CdHg2ZnS4 (Cm), -1.5% uniaxial strain along [100], other dimensions held
functional: r²SCAN
energy relative to the unstrained cell: 1.762 meV/atom
uniaxial stress, positive in tension: -1.569 GPa

PdBaO3 (#186), -2.4% uniaxial strain along [11-20]
functional: r2SCAN+D3(BJ)-ATM+SOC
energy relative to the unstrained cell: 3.229 meV/atom
uniaxial stress, positive in tension: -2.960 GPa